{"compound": "Si", "space_group": "Fd-3m", "system": "Mg on Si's site at the perfect screw dislocation, Burgers vector 1/2⟨110⟩, line along ⟨110⟩, core structure: glide set, reconstructed with a double period, one defect per 15.4 Å of line", "method": "DFT (r2SCAN)", "remark": "this method missed its lab check", "segregation energy to the dislocation with EF at VBM + 0.21 eV, sign chosen so that positive means attraction [eV]": 1.41, "segregation energy to the dislocation with EF at VBM + 0.57 eV, sign chosen so that positive means attraction [eV]": 1.19}
{"compound": "GaAs", "space_group": "F-43m, no. 216", "system": "B_Ga substitutional defect in the Ga core of a pure-edge Lomer dislocation, Burgers vector 1/2⟨110⟩, line along ⟨110⟩, glide plane (001), core structure: 5/7 ring, one defect per 16.0 Å of line", "method": "DFT (r2SCAN)", "remark": "this method missed its lab check in Si; the crystal between the cell's cores is strongly sheared", "segregation energy to the dislocation with EF at VBM + 0.24 eV, sign chosen so that positive means attraction [eV]": 1.09, "segregation energy to the dislocation with EF at VBM + 0.37 eV, sign chosen so that positive means attraction [eV]": 1.09}
{"compound": "SiC", "space_group": "P6_3mc, no. 186", "system": "substitutional Mo on the Si site at a pure-edge threading dislocation (b = a), polytype 4H, 1/3⟨11-20⟩(1-100) slip system, ξ = [0001], minimum-energy core among those found, linear defect density of 1 per 10.1 Å", "method": "DFT (r2SCAN)", "remark": "this method missed its lab check in Si; may not be converged with the cell's size; a better reconstructed core would probably bind less", "segregation energy to the dislocation with EF at VBM + 0.69 eV, sign chosen so that positive means attraction [eV]": 3.55, "segregation energy to the dislocation with EF at VBM + 1.38 eV, sign chosen so that positive means attraction [eV]": 3.90}